Within a dielectric-dependent hybrid with spin–orbit coupling, a LaAl0.25Sc0.75O3/AgTaO3 heterostructure (substrate: AgTaO3(001)) is found to have a hole barrier from the first layer into the second of -0.556 eV, a calculated first layer's gap of 6.292 eV and a calculated second layer's gap of 3.324 eV.